Calculated properties

Calculations on PbCdSbCl (space group P3m1) with RPBE yield a calculated electronic band gap of 0.00 eV. Calculations on MoW (space group Pmmm) (under biaxial strain of -4.5% in the (100) plane) with DFT (PBE) yield a calculated electronic band gap of 0.00 eV. With HSE06@PBE, we obtain for wurtzite CdS (space group P63mc) (+4.5% shear strain between [0001] and [1-100]) a calculated electronic band gap of 2.06 eV. Measurements on unstrained CdS (wurtzite, P63mc) find a band gap of 2.42 eV (at Γ). With DFT (LDA), we obtain for Hg5MnSe2Te4 (space group Cm) a calculated electronic band gap of 0.00 eV. Calculations on ZnBe3O4 (space group Amm2) with GW (G₀W₀@PBE) yield a calculated electronic band gap of 5.91 eV. With DFT (PBEsol), we obtain for Zr3HfC4 (space group C2/m) (under biaxial strain of -1.5% in the (010) plane) a calculated electronic band gap of 0.00 eV. Calculations on Ir2LiNaO4 (space group P2/m) (under biaxial strain of +2.4% in the (010) plane) with GW (G₀W₀@PBE) yield a calculated electronic band gap of 2.41 eV. Calculations on In4PSb3 (space group Cm) (under biaxial strain of +2.4% in the (010) plane) with PBE+D3(BJ) yield a calculated electronic band gap of 0.00 eV. With DFT (r2SCAN), we obtain for HfTiO4 (space group P-421m) (+1% uniaxial strain along [100], other dimensions held) a calculated electronic band gap of 2.64 eV. Experiment gives HfTiO4 (orthorhombic, Pbcn) an optical gap of 3.42 eV (nanostructure, nanocrystalline sputtered film, allowed indirect transition, optical transmission). With DFT (PBE), we obtain for VAl2 (space group P6/mmm) a calculated electronic band gap of 0.00 eV. Calculations on ZrS2 (space group P21/c) (+1.6% biaxial strain in the (010) plane, other dimensions held) with GFN1-xTB (tight binding) yield a calculated electronic band gap of 0.77 eV. Experimentally, unstrained ZrS2 (P-3m1) has a band gap of 1.7 eV. Calculations on In3P2As (space group Imm2) with DFT (r2SCAN) yield a calculated electronic band gap of 0.68 eV.